Computed values

* monoclinic HfO2 in P21/c, C on O's site next to Zr on Hf's site: PBE0 binding energy (positive if they attract) (C_O(+4) + Zr_Hf(0) → C_O–Zr_Hf(+4)) 0.04 eV, binding energy (positive if they attract) (C_O(+3) + Zr_Hf(0) → C_O–Zr_Hf(+3)) 0.05 eV, binding energy (positive if they attract) (C_O(+1) + Zr_Hf(0) → C_O–Zr_Hf(+1)) 0.11 eV, binding energy (positive if they attract) (C_O(-2) + Zr_Hf(0) → C_O–Zr_Hf(-2)) 0.11 eV
* 4H-carborundum in P63mc, complex formed by a Ga-for-Si substitution and a vanadium-for-Si substitution: HSE06 binding energy (positive if they attract) (Fermi level at the valence band's top) 0.40 eV, binding energy (positive if they attract) (Fermi level at mid-gap) 0.14 eV, binding energy (positive if they attract) (Fermi level at the conduction band's bottom) -0.48 eV, binding energy (positive if they attract) (between neutral defects) 1.48 eV
* A-lanthanum(III) oxide, Ge-O pair (Ge(La)–O(i)): HSE06 binding energy (positive if they attract) (Ge_La(+1) + O_i(+1) → Ge_La–O_i(+2)) 0.30 eV, binding energy (positive if they attract) (Ge_La(+1) + O_i(0) → Ge_La–O_i(+1)) -0.05 eV, binding energy (positive if they attract) (Ge_La(+1) + O_i(-2) → Ge_La–O_i(-1)) 1.18 eV
* zinc-blende InP in F-43m, P on In's site next to P on In's site: HSE06 binding energy (positive if they attract) (P_In(+1) + P_In(+1) → P_In–P_In(+2)) 1.02 eV, binding energy (positive if they attract) (P_In(0) + P_In(0) → P_In–P_In(0)) 0.92 eV, binding energy (positive if they attract) (P_In(0) + P_In(0) + 2 e⁻ → P_In–P_In(-2)) 1.04 eV
* alpha-quartz SiO2 in P3221, S on O's site next to interstitial K: HSE06 (remark: the host may rearrange around S_O–K_i(-1); the host may rearrange around K_i(-1)) binding energy (positive if they attract) (Fermi level at the conduction band's bottom) 0.67 eV
* alpha-gallium mononitride, As-P pair (AsN–PN): HSE06 binding energy (positive if they attract) (Fermi level at the valence band's top) 1.44 eV, binding energy (positive if they attract) (Fermi level at mid-gap) -0.02 eV, binding energy (positive if they attract) (Fermi level at the conduction band's bottom) -0.02 eV, binding energy (positive if they attract) (between neutral defects) -0.02 eV
* ordered Hf0.5Zr0.5O2 in Pc, Al-La pair (AlHf–LaZr), an ordered alloy: HSE06 (remark: Al_Hf–La_Zr can rearrange into a lower defect) binding energy (positive if they attract) (Al_Hf(-1) + La_Zr(-1) → Al_Hf–La_Zr(-2)) 0.13 eV
* β-Ga2O3 in C2/m, C on O's site next to Cl on O's site: HSE06 (remark: C_O–Cl_O(+5) may not be converged; the host may rearrange around C_O–Cl_O(+5)) binding energy (positive if they attract) (C_O(+4) + Cl_O(+1) → C_O–Cl_O(+5)) -1.06 eV
* sapphire (aluminium oxide), Cl-F pair (ClO–FO): r2SCAN binding energy (positive if they attract) (Cl_O(+1) + F_O(+1) → Cl_O–F_O(+2)) -0.24 eV, binding energy (positive if they attract) (Cl_O(+1) + F_O(-1) → Cl_O–F_O(0)) 1.27 eV
* alpha-quartz germanium oxide, vacancy-H pair (V(O)–H(i)): HSE06 binding energy (positive if they attract) (v_O(0) + H_i(+1) → v_O–H_i(+1)) 0.25 eV
* diamond cubic elemental silicon in Fd-3m, Ge-Cu pair (Ge(Si)–Cu(i)): r2SCAN binding energy (positive if they attract) (Ge_Si(0) + Cu_i(+1) → Ge_Si–Cu_i(+1)) -0.01 eV, binding energy (positive if they attract) (Ge_Si(0) + Cu_i(0) → Ge_Si–Cu_i(0)) -0.03 eV
* InGaZnO4 in P2/m, Mg on Zn's site next to W on In's site, an ordered alloy: PBE0 binding energy (positive if they attract) (Mg_Zn(0) + W_In(+2) → Mg_Zn–W_In(+2)) 0.02 eV, binding energy (positive if they attract) (Mg_Zn(0) + W_In(+1) → Mg_Zn–W_In(+1)) 0.01 eV